| Formula | System | Theory | Remark | ⁶⁷Zn C_Q [MHz] |
|---|---|---|---|---|
| InGaZnO4 quenched into the amorphous state at 3 K ps⁻¹ | Zn atom (bonded to 5 O; to 4 O without the defect; 3.60 Å from the defect) at an O vacancy (charge +2; the missing O was bonded to 1 In, 1 Ga and 2 Zn; nearest metals Zn at 2.1 Å, Zn at 2.2 Å, Ga at 2.2 Å, In at 2.3 Å and Ga at 2.9 Å) | LAK on r2SCAN geometries | such values missed their lab check; a learned potential made the glass | -23.1 |